r2SCAN+rVV10//rev-vdW-DF2 gives dmap(ads) + H₂O₂(ads) → Hdmap(ads) + OOH(ads) on Cu(111) (Hdmap: 1-dimethylamino-2-propanol, dmap: 1-dimethylamino-2-propoxide) (remark: the same calculation in rev-vdW-DF2 missed its lab check; the top lies below the separated reactants or products) an E_act vs. separately adsorbed reactants of 0.22 eV.
r2SCAN+rVV10//rev-vdW-DF2 gives the reaction Rh(acac)2* + O* → Rh(acac)* + CH3C(O)2CHC(CH3)O* on Rh(100) (acac: acetylacetonate) (remark: the same calculation in rev-vdW-DF2 missed its lab check; the barrier may be too low, as DFT didn't follow the whole path; DFT didn't follow the whole path) an E_act vs. separately adsorbed reactants of 2.06 eV.
optB88-vdW//rev-vdW-DF2 predicts that the reaction NiCp(NO)* + H* → Ni(NO)* + CpH* on Ni(111) (remark: the same calculation in rev-vdW-DF2 missed its lab check; the path's real top is probably higher; only an estimate, as no saddle converged) has an E_act vs. separately adsorbed reactants of 1.17 eV.
rev-vdW-DF2 predicts that the surface reaction HfI₄* + SiI₃* → HfI₃* + SiI₄* on the Si-terminated HfSi(210) surface (axes b < c < a) (remark: this method missed its lab check; an adsorbate has partly split; close to its periodic image, so may depend on the cell's size; the barrier may be too low, as DFT didn't follow the whole path; a much lower path may exist) has an E_act vs. separately adsorbed reactants of 1.33 eV.
r2SCAN+rVV10//rev-vdW-DF2 predicts that the reaction Ni(acac)2* + H* → Ni(acac)* + Hacac* on Ni/Si-terminated NiSi(111) precovered with 2.6 H per nm² (1.54 nm² cell, Hacac: acetylacetone (enol), acac: acetylacetonate) (remark: the same calculation in rev-vdW-DF2 missed its lab check on clean surfaces' barriers; the layer rearranges into a higher form than its reference, and a lower one may exist; the barrier may be far too high, as the path may not begin at the reactant's lowest pose; only an estimate, as no saddle converged) has an E_act vs. separately adsorbed reactants of 1.71 eV.
optB88-vdW//rev-vdW-DF2 predicts that NH₃* + F* -> NH₂* + HF* on Si/Ti-terminated C54 TiSi₂ (131) (lattice parameters a < b < c) (remark: the same calculation in rev-vdW-DF2 missed its lab check) has an E_act vs. separately adsorbed reactants of 1.90 eV.
r2SCAN+rVV10//rev-vdW-DF2 predicts that the surface reaction TiI₄(ads) + Si(ads) → TiI₃(ads) + SiI(ads) on Si/Ti-terminated Ti₅Si₃(0001) (remark: the same calculation in rev-vdW-DF2 missed its lab check; run without spin, with rev-vdW-DF2's change with spin added; the program warned about an electronic state; only an estimate, as no saddle converged) has an E_act vs. separately adsorbed reactants of 0.61 eV.
RPBE//rev-vdW-DF2 gives the surface step NH₃* + F* → NH₂* + HF* on the Al/Cu-terminated (001) surface of η2-CuAl, indexed with b < c < a (remark: a lower minimum lies just before the saddle) an E_act vs. separately adsorbed reactants of 1.86 eV.
RPBE//rev-vdW-DF2 predicts that cyclo[CCHCH₂CH₂CHCHCH₂CH]_ad + O_ad → cyclo[CCH₂CH₂CHCCHCH₂CH]_ad + OH_ad on the (111) surface of Pt has an E_act vs. separately adsorbed reactants of 1.38 eV.
rev-vdW-DF2 predicts that the reaction Co(iPr-amd)2* + H* → Co(iPr-amd)* + HiPr-amd* on Co/Si-terminated CoSi(100) precovered with 10.2 H per nm² (1.56 nm² cell, HiPr-amd: N,N'-diisopropylacetamidine, iPr-amd: N,N'-diisopropylacetamidinate) (remark: this method missed its lab check on clean surfaces' barriers; close to its periodic image, so may depend on the cell's size; the barrier may be far too high, as the path may not begin at the reactant's lowest pose) has an E_act vs. separately adsorbed reactants of 1.50 eV.
optB88-vdW//rev-vdW-DF2 gives Mo(NH₂)Br₄* + H* → Mo(NH₂)Br₃* + HBr* on the Mo/N-terminated β-Mo₂N(001) surface (remark: the same calculation in rev-vdW-DF2 missed its lab check; the path's real top is probably higher; only an estimate, as no saddle converged) an E_act vs. separately adsorbed reactants of 2.29 eV.
optB88-vdW//rev-vdW-DF2 gives the reaction Ni(CH2CHCH2)(Cp)* + H* → Ni(CH2CHCH2)* + CpH* on Al-terminated Ni2Al3(10-11) (remark: the same calculation in rev-vdW-DF2 missed its lab check; the path may rise further; only an estimate, as no saddle converged) an E_act vs. separately adsorbed reactants of 0.39 eV.